r2SCAN meta-GGA gives an extra Ni atom in amorphous Nb2O5 (charge 0, mean over cells) (remark: a learned potential made the glass; charge or spin leaves the guest in some cells; an electronic state is unsure) a Bader charge of Ni (at the transition state of migration) of 0.77 e, a net spin moment (at the transition state of migration) of 0.0 μB, a distance from Ni to its nearest atom (at the transition state of migration) of 1.92 Å and a strain energy of the glass (at the transition state of migration) of 0.97 eV. r2SCAN meta-GGA gives an extra Ni atom in H-free amorphous silicon oxycarbide with 9% C (charge 0, mean over cells' lowest sites) (remark: the glass is a bond-switching model) a Bader charge of Ni of 0.20 e and a net spin moment of 0.0 μB. r2SCAN meta-GGA gives Ni migration by the interstitial mechanism in Ti2CN (I41/amd) (an ordered alloy) a Bader charge of Ni (in the lowest state) of 0.20 e, a magnetic moment of Ni (in the lowest state) of 0 μB, a relaxation volume (in the lowest state) of 16.0 Å³, a shortest Ni-C distance (in the lowest state) of 1.92 Å, a shortest Ni-N distance (in the lowest state) of 1.92 Å and a shortest Ni-Ti distance (in the lowest state) of 2.16 Å. r2SCAN meta-GGA gives an extra Ni atom in amorphous Al3O3N (charge 0, mean over cells) (remark: a learned potential made the glass) a Bader charge of Ni (at the transition state of migration) of -0.06 e, a net spin moment (at the transition state of migration) of 0.0 μB, a distance from Ni to its nearest atom (at the transition state of migration) of 1.90 Å and a strain energy of the glass (at the transition state of migration) of 1.77 eV.